Calculated properties

Y3Cu3SiGe2 (P-62m) / PBEsol (remark: doubtful) / resistivity at 300 K 53 μΩ cm
cadmium carbodiimide (R-3m), +3% shear strain between [0001] and [11-20] / PET-OMat-S (machine-learned potential) (remark: without LO-TO splitting) / highest zone-center phonon frequency 2027 cm⁻¹
GaCl2Br (C2/m), at 4.5 GPa / rVV10 / volume 25 Å³ per atom
SrCd2GeSi (Fmm2) / r2SCAN+SOC / volume 23 Å³ per atom
CaAgCu (P4/nmm) / MACE-MPA-0 (machine-learned potential) (remark: without LO-TO splitting) / highest zone-center phonon frequency 163 cm⁻¹
Be2HF3 (C2) / HSE06 / volume 12 Å³ per atom
Cu3MoN4 (Pmn21) / PET-OMat-S (machine-learned potential) / lowest optical phonon at the zone centre (negative if imaginary) 77.24 cm⁻¹
niobium(V) oxytriiodide (C2/m) / MACE-MPA-0+D3(BJ) (machine-learned potential) / formation energy -1.4 eV per atom
Ag4Zn (Immm) / r2SCAN / formation energy 0.0 eV per atom
half-Heusler lithium zinc nitride, +1% uniaxial strain along [111] / PET-OMat-S+D3(BJ) (machine-learned potential) / lowest optical phonon at the zone centre (negative if imaginary) 339.4 cm⁻¹ / mean lattice thermal conductivity at 300 K 16.65 W/(m K) / lattice thermal conductivity across the c axis at 300 K 16.84 W/(m K) / lattice thermal conductivity along the c axis at 300 K 16.28 W/(m K) / mean lattice thermal conductivity at 300 K with a single isotope of each element 19.90 W/(m K)
SrCa5P3At3 (Cm), at 1.5 GPa / r2SCAN / lattice constant a 7.489 Å / lattice constant b 12.97 Å / lattice constant c 7.945 Å / density 4.582 g/cm³ / mean distance to the nearest neighbour 2.978 Å / shortest distance from P to its first shell of neighbours 2.822 Å
Mo6B3C (Amm2), -1% biaxial strain in the (001) plane / r2SCAN / lowest optical phonon at the zone centre (negative if imaginary) 132.6 cm⁻¹